Calculations on an O atom (bonded to 1 Ga and 2 Zn at 1.83 to 1.88 Å) in amorphous InGaZnO4 of low density (5.53 g/cm³) (defect-free, quenched sample 4) with r2SCAN with semicore states (remark: such values missed their lab check; a learned potential made the glass) yield a ¹⁷O quadrupole coupling constant (C_Q) of 3.79 MHz.